DFT results

* Ag3BiTe4 in I-42m: r²SCAN average volume per atom 34.0 Å^3/atom
* MgSeO4 (magnesium selenate) in Cmcm, in the MgMoO4 lattice: HSE06+BSE E_B of the lowest-lying direct exciton 1.801 eV, refractive index at 589 nm including excitonic effects 1.733
* RbAu2PSe4 in I222: r²SCAN average volume per atom 29.7 Å^3/atom
* Au2CuPS4 in I-4: HSE06 computed bandgap energy 1.37 eV
* In3PSb2 in P3m1: LDA formation energy -0.07 eV atom⁻¹
* fcc copper, strained +1.8% in shear between [001] and [110]: PBEsol DOS within ~0.2 eV of E_F 0.299 states/eV per atom, mean carrier speed at the Fermi energy 10.85 10⁵ m/s, isotropically averaged Drude plasma energy 9.108 eV, direction-averaged resistivity scaling figure of merit (ρ_0λ) 6.481 10⁻¹⁶ Ω m², energy relative to the unstrained structure 1.004 meV per atom, σ_shear 1.639 GPa; vs experimental value: unstrained Cu (Fm-3m): plasma energy 9.3 eV (bulk)
* Be2Al2Si2P5N in P1, -2.4% [100] uniaxial strain: r²SCAN (remark: without LO-TO splitting) highest Γ-point phonon frequency 685 cm⁻¹
* RhPt5 in C2/m: HSE06 DOS within ~0.2 eV of E_F 1.115 states/eV per atom